First-principles data

iron trigallide (space group No. 136), Te_{Ga} (3-fold site), 1/24 substitution by DFT-PBEsol (remark: doubtful: the moment doesn't fit the electron count, so bands are partly filled on this k-mesh) => calculated electronic gap between occupied and empty levels 0.000 eV
In3Se4 (space group R-3m), Sr substituting for In (3-fold site), 1 in 12 by optB88-vdW (remark: doubtful) => substitution energy E_sub -2.68 eV
Mg2CrCo3S8 (space group R-3m) by r2SCAN+rVV10 (remark: not the ground state) => largest local spin magnetic moment μ_spin 2.802 μ_B
Na2RbSbO4 (space group No. 121) by DFT-PBEsol => E_form -1.60 eV per atom